Computed values

| formula | space group | system | functional | result |
|---|---|---|---|---|
| Lu2CoSi4O12 | C2/m | - | PBE+U | ΔHf -3.32 eV atom⁻¹ |
| ordered Sn2.5Ge0.5C2 | R3m, no. 160 | 20 GPa | DFT (PBEsol) | lattice parameter a 3.441 Å; unit cell dimension c 45.52 Å; volumetric mass density 7.620 g/cm³; ⟨dNN⟩ 2.138 Å; d_min(Ge–first shell) 2.488 Å; longest center-to-vertex distance in the Ge coordination polyhedron 2.499 Å |